Calculations on Ti4O5 [I4/m] with r2SCAN yield an enthalpy of formation of -2.96 eV atom⁻¹.
Calculations on Cu2Ba [Fd-3m] with PET-OMAD-S (machine-learned potential) yield an enthalpy of formation of 0.21 eV atom⁻¹.
With LDA, we obtain for RhGeO4 [Cmmm] (remark: doubtful: it includes the strain energy of another functional's geometry) an enthalpy of formation of -1.53 eV atom⁻¹.
With SevenNet-0 (machine-learned potential), we obtain for cubic perovskite MgCsCl3 [Pm-3m] an enthalpy of formation of -2.00 eV atom⁻¹.
With LDA, we obtain for LiCuGa2Se4 [I-4] (remark: doubtful: it includes the strain energy of another functional's geometry) an enthalpy of formation of -0.66 eV atom⁻¹.
Calculations on B2Al3P2As3 [R3m] with rSCAN yield an enthalpy of formation of -0.27 eV atom⁻¹.
With TM, we obtain for ordered Mg0.25Cd0.75Te [P3m1] an enthalpy of formation of -0.46 eV atom⁻¹.
Calculations on SnCuRhTi [F-43m] with RPA@r2SCAN yield an enthalpy of formation of -0.52 eV atom⁻¹.